| Crystal | Space group | Method | Result |
|---|---|---|---|
| Y3TeSe2 | #164 | r2SCAN+rVV10 | interband part of Im ε(ω) at a photon energy of 0.5 eV 80; interband part of Im ε(ω) at a photon energy of 0.75 eV 29; interband part of Im ε(ω) at a photon energy of 1 eV 11; interband part of Im ε(ω) at a photon energy of 1.25 eV 6.7; interband part of Im ε(ω) at a photon energy of 1.5 eV 4.5; interband part of Im ε(ω) at a photon energy of 2 eV 3.0 |
| PdIrCa | #74 | r2SCAN | interband part of Im ε(ω) at a photon energy of 0.5 eV 46; interband part of Im ε(ω) at a photon energy of 0.75 eV 35; interband part of Im ε(ω) at a photon energy of 1 eV 42; interband part of Im ε(ω) at a photon energy of 1.25 eV 41; interband part of Im ε(ω) at a photon energy of 1.5 eV 34; interband part of Im ε(ω) at a photon energy of 2 eV 20 |
| AgPtPdFe | #99 | r2SCAN | interband part of Im ε(ω) at a photon energy of 3 eV 14; interband part of Im ε(ω) at a photon energy of 5 eV 4.9 |
| IrPdZn6 | Pmm2 | r2SCAN | interband part of Im ε(ω) at a photon energy of 0.5 eV 55; interband part of Im ε(ω) at a photon energy of 0.75 eV 46; interband part of Im ε(ω) at a photon energy of 1 eV 33; interband part of Im ε(ω) at a photon energy of 1.25 eV 25; interband part of Im ε(ω) at a photon energy of 1.5 eV 23; interband part of Im ε(ω) at a photon energy of 2 eV 16 |
| Ag4Mg5Sr2 | #71 | r2SCAN | interband part of Im ε(ω) at a photon energy of 3 eV 3.5; interband part of Im ε(ω) at a photon energy of 5 eV 2.6 |
| GaFeNb | #74 | r2SCAN | interband part of Im ε(ω) at a photon energy of 3 eV 17; interband part of Im ε(ω) at a photon energy of 5 eV 9.5 |
| La5P4S | #139 | r2SCAN+rVV10 | interband part of Im ε(ω) at a photon energy of 0.5 eV 5.6; interband part of Im ε(ω) at a photon energy of 0.75 eV 1.9; interband part of Im ε(ω) at a photon energy of 1 eV 0.88; interband part of Im ε(ω) at a photon energy of 1.25 eV 1.4; interband part of Im ε(ω) at a photon energy of 1.5 eV 3.6; interband part of Im ε(ω) at a photon energy of 2 eV 7.0 |
| Ga2Ni4Ba3 | #12 | r2SCAN | interband part of Im ε(ω) at a photon energy of 3 eV 8.6; interband part of Im ε(ω) at a photon energy of 5 eV 4.2 |
| HfRhPdAl | F-43m | r2SCAN | interband part of Im ε(ω) at a photon energy of 3 eV 12; interband part of Im ε(ω) at a photon energy of 5 eV 13 |
| AuSrBaSi3 | #69 | r2SCAN | interband part of Im ε(ω) at a photon energy of 0.5 eV 16; interband part of Im ε(ω) at a photon energy of 0.75 eV 23; interband part of Im ε(ω) at a photon energy of 1 eV 11; interband part of Im ε(ω) at a photon energy of 1.25 eV 8.6; interband part of Im ε(ω) at a photon energy of 1.5 eV 12; interband part of Im ε(ω) at a photon energy of 2 eV 14 |
| C49 TiSi2 | Cmcm | r2SCAN | interband part of Im ε(ω) at a photon energy of 3 eV 20; interband part of Im ε(ω) at a photon energy of 5 eV 17 |
| MgAg7Zn5 | Imm2 | r2SCAN | interband part of Im ε(ω) at a photon energy of 0.5 eV 91; interband part of Im ε(ω) at a photon energy of 0.75 eV 36; interband part of Im ε(ω) at a photon energy of 1 eV 29; interband part of Im ε(ω) at a photon energy of 1.25 eV 26; interband part of Im ε(ω) at a photon energy of 1.5 eV 24; interband part of Im ε(ω) at a photon energy of 2 eV 20 |
| Ga3Pd4Mg | #146 | r2SCAN | interband part of Im ε(ω) at a photon energy of 3 eV 10; interband part of Im ε(ω) at a photon energy of 5 eV 6.5 |
| SnAg4Y3S8 | #166 | r2SCAN | interband part of Im ε(ω) at a photon energy of 0.5 eV 0.00; interband part of Im ε(ω) at a photon energy of 0.75 eV 0.08; interband part of Im ε(ω) at a photon energy of 1 eV 0.67; interband part of Im ε(ω) at a photon energy of 1.25 eV 1.0; interband part of Im ε(ω) at a photon energy of 1.5 eV 1.2; interband part of Im ε(ω) at a photon energy of 2 eV 3.9 |
| Ru2USi2 | #139 | r2SCAN | interband part of Im ε(ω) at a photon energy of 3 eV 14; interband part of Im ε(ω) at a photon energy of 5 eV 9.5 |
| Lu3Ru2Pd | P4/mmm | r2SCAN | interband part of Im ε(ω) at a photon energy of 0.5 eV 67; interband part of Im ε(ω) at a photon energy of 0.75 eV 31; interband part of Im ε(ω) at a photon energy of 1 eV 29; interband part of Im ε(ω) at a photon energy of 1.25 eV 25; interband part of Im ε(ω) at a photon energy of 1.5 eV 20; interband part of Im ε(ω) at a photon energy of 2 eV 12 |